Calculated properties

At the r2SCAN meta-GGA level, PdNi3Si4 [No. 11] shows a field gradient Vzz (Pd) of 3.94 ×10²¹ V/m², a field gradient's asymmetry (Pd) of 0.30, a quadrupole coupling size (Pd) of 63.0 MHz and a highest NQR line (Pd) of 18.6 MHz.

At the r2SCAN meta-GGA level, Ti4ScN6 [No. 63] shows a field gradient Vzz (Sc) of 4.87 ×10²¹ V/m², a field gradient's asymmetry (Sc) of 0.57, a quadrupole coupling size (Sc) of 25.9 MHz and a highest NQR line (Sc) of 5.36 MHz.